First-principles data

Formula; Space group; Theory; Remark; Alloy formation enthalpy from the Pmm2 parent compounds Ga5As3Se3 and Ga5Sb3Se3 [meV atom⁻¹]
Ga5SbAs2Se3; Pmm2; r2SCAN+rVV10; doubtful: it includes the strain energy of another functional's geometry; 9.567